DFT results

At the DFT-PBEsol level, MnCo$_{4}$Ga$_{5}$ intermetallic (P4/mmm) shows a unit cell dimension a of 2.798 Å, a c-axis length of 14.96 Å, a mass density of 9.066 g/cm3, a mean distance to the closest neighbouring atom of 2.466 Å and a shortest interatomic distance of 2.448 Å.

According to DFT-r2SCAN, rhenium incorporated on the molybdenum sublattice (ReMo) (site 6 of 7) in Nb$_{3}$Mo$_{13}$ intermetallic (Amm2) (1 out of 26) has a unit cell dimension a of 8.971 Å, a lattice constant b of 6.362 Å, a c-axis length of 8.970 Å, a mean distance between the dopant and its 8 nearest neighbours of 2.742 Å and a ΔV$_{atom}$/V$_{atom}$ of -0.166 %.